Calculated properties

compound & space group & system & functional & remark & surface energy per unit area [J m-2] \\
\hline
InPdGd & P-62m, No. 189 & (10-10) surface plane, 6.6-Å-thick slab & BEEF-vdW & doubtful: it includes the strain energy of another functional's geometry & 1.18 \\